HSE06 on r2SCAN geometries predicts that Se on C's site at the coherent twin boundary on (111) in C [Fd-3m, cubic] (q = 0) (remark: not checked against measurements; a lower structure may be missing) has a segregation energy (on the site nearest the fault plane, negative if bound) of -0.429 eV.